| crystal | symmetry | case | theory | remark | result |
|---|---|---|---|---|---|
| (10-10) Al₂CdPt surface | P-3m1 | slab thickness = 3.6 Å | PBEsol | - | vacuum work function 3.49 eV |
| (110) NbP surface | I4₁md | slab thickness = 3.5 Å | PBE | - | vacuum work function 4.30 eV |
| PdPtS₂Se₂ | P2₁/c | - | PET-MAD-S 1.6 (machine-learned potential) | doubtful: it relaxed to a cell whose proportions differ from the given one's by over 8%; without LO-TO splitting | ω_max(Γ) 441 cm⁻¹ |
| Ta3GeSi5 | C2 | neutral Si-on-Ta antisite (10-fold site), 27-atom cell, from the pure elements | PBE | - | formation enthalpy 3.97 eV |
| antifluorite Li2Se | Fm-3m | - | r2SCAN | - | theoretical electronic band gap 3.45 eV |
| In2SeS | P3m1 | sheet, 2 layers | HSE06@PBE | - | theoretical electronic band gap 1.86 eV |
| Cu | - | - | RPBE | - | density of states within about 0.4 eV of the Fermi energy 0.331 states/eV per atom |
| MgCdTe2 | I-42d | - | PET-OMat-S (machine-learned potential) | - | mean atomic volume 35.4 Å^3/atom |